First-principles data

H-covered Si(001)-2×1 with unrebonded SB steps, reaction Ge2H6(g) + H* → GeH3* + GeH4(g) (exchange with a surface group; the molecule's Ge atom gives one of its own H atoms to the leaving group, and takes the surface's) at a surface Si atom at a step's edge, 4.73 nm² cell | HSE06-D3(BJ)//r²SCAN+rVV10 (remark: not checked against measurements) | adsorption energy before reaction, E(adsorbed) − E(separated) -0.47 eV | ΔE_rxn from the separated reactants to the separated products -0.13 eV | energy change from separated reactants to products still adsorbed on the surface -0.43 eV | energy cost of desorbing the gaseous product from the surface 0.30 eV